DFT results

A Mo atom (in Cl3MoO; bonded to O and 3 Cl, and to O of the surface) of reacted MoOCl4 (split into Cl3MoO (on Ir and O) and Cl (on Ir)) on Ir(111) with a quarter monolayer of O adsorbed at fcc hollows in a (2×2) pattern (coverage 0.98 per nm²) was studied in r2SCAN+rVV10 (remark: other products may be lower), where its d_Mo-O equals 1.76 angstrom, its shortest Mo–Cl bond length equals 2.27 angstrom, its longest Mo–Cl bond length equals 2.55 angstrom, its adsorbate–substrate bond distance d(Mo–O) equals 1.76 angstrom and its vertical offset Δz from the highest non-H atom of the pre-adsorption surface equals 1.8 angstrom. Within r2SCAN+rVV10, a Mo atom (in Cl3MoO; bonded to O and 3 Cl, and to Pt of the surface) of the adsorbed product of the step MoOCl4 → MoOCl3* + Cl* on Pt(111) (clean surface) (coverage 0.94 per nm²) (remark: the program warned about the relaxation's electronic state; the product may have lower forms) is found to have a d_Mo-O of 1.66 angstrom, a shortest Mo–Cl bond length of 2.29 angstrom, a longest Mo–Cl bond length of 2.45 angstrom, an adsorbate–substrate bond distance d(Mo–Pt) of 2.51 angstrom and a vertical offset Δz from the highest non-H atom of the pre-adsorption surface of 2.6 angstrom. A Mo atom (in ClMoO2; bonded to 2 O and Cl, and to N of the surface) of the adsorbed product of the step N-H* + MoO2Cl2 → N-MoO2Cl* + HCl on θ-TaN(0001), with a full layer of NH in the places of the next N (coverage 1.12 per nm²) was studied in r2SCAN+rVV10 (remark: an idealized termination; the program warned about the relaxation's electronic state; the product may have lower forms), where its d_Mo-O equals 1.71 angstrom, its d_Mo-Cl equals 2.32 angstrom, its adsorbate–substrate bond distance d(Mo–N) equals 1.87 angstrom and its vertical offset Δz from the highest non-H atom of the pre-adsorption surface equals 1.9 angstrom.